Computed values

Cr3VAl4 (#123) / WC / magnetic moment: 1.08 μB/atom
WNb3S7Te (#6), under 3 GPa pressure / SOGGA / density of states within about 0.4 eV of the Fermi level: 0.607 states/eV per atom